DFT results

We ran rev-vdW-DF2 on the reaction Ta(CH3)3Cl* + AlH(CH3)2Cl* → Ta(CH3)4Cl* + AlH(CH3)Cl* on the Al-terminated Al3Ta(110) surface (remark: this method missed its lab check; close to its periodic image, so may depend on the cell's size) and found that its activation barrier from the separately adsorbed reactants is 1.95 eV.

We ran PBE0-D3(BJ) on the gas-phase reaction Nb(OMe)5 → NbH(OMe)4 + HCHO and found that its magnitude of the transition state's imaginary frequency is 249 cm-1, its C-H distance in the transition state (breaking bond) is 2.360 Å, its Nb-O distance in the transition state (breaking bond) is 2.590 Å and its Nb-H distance in the transition state (forming bond) is 1.817 Å.

We ran DFT-HSE06 on an N vacancy near the interface of Si3N4 on polar Al0.25Ga0.75N surfaces (depth 4.0 Å in a-Si3N4 from interface 2 with the N face (000-1) of Al0.25Ga0.75N, site with 3 Si neighbours, EF = EV(Al0.25Ga0.75N), referenced to isolated N2 molecules) (remark: one site in one model; the defect moves or rebonds away from this site; not checked against measurements) and found that its formation energy (charge -1) is 5.71 eV.

We ran ωB97M-V/SMD//B3LYP-D4 with no outer waters on aqueous-phase [Pb(C4H4O6)(H2O)] (distorted seesaw, singlet, ligand bound by 1 alcohol OH and 2 carboxyl O, protonated at alcohol O and coordinated alcohol O; ligand, in any protonation state: L-tartrate) and found that its HOMO energy is -9.950 eV, its LUMO energy (may be a diffuse state) is 0.684 eV, its continuum solvation energy is -237.0 kJ/mol and its dipole moment is 18.29 D.

We ran DD-r2SCAN on a Se_{O} center in α-aluminum(III) oxide (overall spin moment 0 μB when the defect charge is +2, 1 μB when it is +1) (remark: one charge is never the lowest (negative U); a lower electronic state was found; one vibration describes it poorly; other motions may carry the capture; such barriers missed their lab check, and real ones can be far lower) and found that its Marcus capture barrier (hole capture at charge +1) is 0.04 eV.

We ran HSE06-D3(BJ)//r2SCAN+rVV10 with a CCSD(T) cluster correction on the etch step (*O)3Si(NH2) + HCl(g) → (*O)3SiCl + NH3(g) (HCl replacing NH2) on hydroxylated α-cristobalite SiO2(101) (4.9 OH/nm², single silanols) (supercell cross-section 1.63 nm²) (remark: not checked against measurements; a lower adsorbed state, with the proton already passed, may exist) and found that its adsorption energy before reaction (negative if bound) is -0.49 eV.

We ran ωB97M(2)//PBE0-D3(BJ) on the gas-phase reaction GeF4(NH2Me) → GeF4 + MeNH2 (remark: not checked against measurements) and found that its bond dissociation enthalpy at 298 K is 85.7 kJ/mol.

When CH3CO(ads) → CH2CO(ads) + H(ads) on the Mo(110) surface is calculated with RPBE//rev-vdW-DF2, the activation barrier from the adsorbed reactant is 0.52 eV.

When the entrance-channel complex of the gas-phase Pt(CH3)2 + SiH2Cl2 → PtH(SiHCl2)(CH3)2 oxidative addition (singlet spin state) is calculated with ωB97X-D3(BJ), the entropy at 298 K and 1 bar relative to the separated reactants is -168.3 J/(mol K), the Pt-Cl distance (additional bond between the two reactants) is 2.55 Å, the Pt-Cl Mayer bond order (additional bond between the two reactants) is 0.24 and the total Hirshfeld charge on the first reactant's atoms is 0.00 e.

When the gas-phase dipolar dissociation e⁻ + Zn(OH) → Zn⁺ + OH⁻ + e⁻ is calculated with r2SCAN-D4//ωB97X-D3(BJ) (remark: not checked against measurements), the thermochemical threshold energy at 0 K is 9.74 eV.

When electron-impact dissociative attachment of BrF4 gas forming BrF3 and F⁻ is calculated with CCSD(T)//ωB97X-D3(BJ) (remark: not checked against measurements), the thermochemical threshold energy at 0 K is -2.35 eV.

We ran PBEsol on r2SCAN geometries on the inversion domain boundary of the type IDB* on (10-10) in BeO (space group P63mc) (under 3% compressive strain along the plane's normal, counting the work against that constant stress) (remark: not checked against measurements) and found that its fault energy is 252 mJ/m².

We ran LC-ωPBE-D3(BJ)/SMD//B3LYP-D4 on the aqueous Si(GeH3)(OH)2-GeH3 + NH2O⁻ reaction (Si–Ge cleavage, SiGe cluster model) (1 M etchant, 3 more waters treated explicitly, associative channel) (remark: this method missed its lab check) and found that its Gibbs energy of the reactant complex relative to the separated reactants (25 °C) is -23.9 kJ/mol, its Gibbs energy of the first transition state relative to the separated reactants (Si-O forms and H transfer, 25 °C) is 15.4 kJ/mol, its Gibbs energy of the first intermediate relative to the separated reactants (adduct, 25 °C) is -2.8 kJ/mol, its Gibbs energy of the second transition state relative to the separated reactants (Si-Ge breaks, 25 °C) is 11.5 kJ/mol, its Gibbs energy of the second intermediate relative to the separated reactants (with the bond broken and a new group on the center, 25 °C) is -15.9 kJ/mol and its Gibbs energy of the third transition state relative to the separated reactants (H transfer, 25 °C) is -9.9 kJ/mol.

When interstitial Si in rutile MgF2 (space group P42/mnm) is calculated with r2SCAN with HSE06 band edges (remark: a lower state may be missing; the host's gap may be too narrow), the transition level above valence band (+1/0) is 6.96 eV, the transition level below conduction band (+1/0) is 2.50 eV, the transition level above valence band (0/-1) is 7.90 eV, the transition level below conduction band (0/-1) is 1.57 eV, the transition level above valence band (-1/-2) is 8.93 eV and the transition level below conduction band (-1/-2) is 0.53 eV.

We ran PBEsol ΔSCF on r2SCAN+rVV10 geometries on a surface Zn atom (bonded to 4 O; 1.2 Å below the adsorbate-free surface's top heavy atom; one of 3 alike) beside the adsorbed product of the step O-H* + InMe3 → O-InMe2* + CH4 on (0001)-oriented wurtzite-phase ZnO, surface-hydroxylated to 5.6 bridging OH groups/nm² (adsorbed at a surface density of 0.92 × 10¹⁴ per cm²) (remark: its lab check passed, but had no case like this; the slab has an unscreened polarization field; the slab's own field lowers the top's lines by roughly 0.2 eV against the substrate's; its calibration, in a metal, may not carry over; the product may have lower forms) and found that its core-level Zn 2p3/2 binding energy (from the vacuum level of the adsorbate-free surface, calibrated to one measured line) is 1024.59 eV.

When an O atom (bonded to 1 Ga and 2 Zn; 3.84 Å from the defect) at an O vacancy holding two H (charge +2; as one H on metal and a hydroxyl; the missing O was bonded to 2 In and 1 Zn; nearest metals In at 2.1 Å, In at 2.1 Å, Zn at 2.6 Å, Zn at 3.6 Å and Zn at 3.6 Å) in amorphous InGaZnO4 of low density (5.53 g/cm³) is calculated with LAK on r2SCAN geometries (remark: such values missed their lab check; a learned potential made the glass), the quadrupole coupling C_Q of ¹⁷O is 4.20 MHz.

When interstitial C at the asymmetric 35.4° grain boundary (1 -4 1)/(-11 -4 5) (Σ27) in fcc Rh (site ranked 92 of 129 from the most stable by a learned potential, 1.09 solute atoms per nm²) is calculated with DFT-r2SCAN, the shortest C-Rh distance is 1.95 Å, the Bader charge of the C solute is -0.52 e and the Voronoi volume of the C solute is 9.8 Å³.

When a Ru_{i} center in hawleyite (cadmium monosulfide) is calculated with DD-RSH-CAM (remark: a lower state may be missing; this method missed its lab check on levels), the emission width at 300 K (electron capture at charge +2) is 0.39 eV.

When CH2NH on the Si-terminated C49-TiSi2(021) surface (a < c < b) is calculated with detailed balance with unit sticking on rev-vdW-DF2 (remark: this method missed its lab check on binding energies; the surface itself rearranges), the log10 of the desorption rate constant in s⁻¹ (200 °C) is -1.6, the log10 of the desorption rate constant in s⁻¹ (300 °C) is 1.8 and the log10 of the desorption rate constant in s⁻¹ (400 °C) is 4.1.

We ran r2SCAN+SOC + Boltzmann transport with a constant mean free path on GaMgY (space group P-62m) (cell and coordinates from the r²SCAN meta-GGA) (remark: not checked against measurements) and found that its transverse orbital magnetoresistance Δρ/ρ (averaged over three axes, with field times mean free path at 100 T nm) is 2.4 %, its transverse orbital magnetoresistance Δρ/ρ (averaged over three axes, with field times mean free path at 1000 T nm) is 120 %, its longitudinal orbital magnetoresistance Δρ/ρ (averaged over three axes, with field times mean free path at 100 T nm) is 0.73 % and its longitudinal orbital magnetoresistance Δρ/ρ (averaged over three axes, with field times mean free path at 1000 T nm) is 13 %.

We ran HSE06 (relaxed in HSE06) on an O vacancy holding one H in amorphous In-Ga oxide (In:Ga = 1:2) (mean over sites) (remark: a learned potential made the glass; not checked against measurements; the RPA puts such levels lower in energy; some of its traps are shallow in r2SCAN, and may ionise in a larger cell) and found that its transition level below conduction band (+1/-1) is -0.52 eV and its transition level below conduction band (+1/-1, after any downhill hop at each charge) is -0.61 eV.

When TlMo6S8 (space group R-3) (r2SCAN structure) is calculated with DFT-r2SCAN, the ballistic conductance per area (across the (0001) plane) is 0.182 ×10¹⁵ S/m², the ballistic conductance per area (across the (10-10) plane) is 0.193 ×10¹⁵ S/m², the ballistic conductance per area (across the (11-20) plane) is 0.191 ×10¹⁵ S/m² and the ballistic conductance per area (across the (10-11) plane) is 0.192 ×10¹⁵ S/m².

We ran HSE06 on r2SCAN geometries on a Ga atom (bonded to 4 O and 1 H; to 4 O without the defect; 1.79 Å from the defect) at interstitial H (charge -1; as H on metal; nearest metals Zn at 1.6 Å, Ga at 1.8 Å, Ga at 2.7 Å, Ga at 3.4 Å and Ga at 3.4 Å) in a-InGaZnO (In:Ga:Zn = 1:4:1) (remark: such values missed their lab check; a learned potential made the glass; usually not the lowest form at this charge) and found that its quadrupole coupling C_Q of ⁷¹Ga is 9.9 MHz.

When gaseous PH3 (name: phosphine) is calculated with PBE0-D3(BJ)//ωB97X-D3(BJ) (remark: not checked against measurements), the adiabatic ionization energy is 9.72 eV.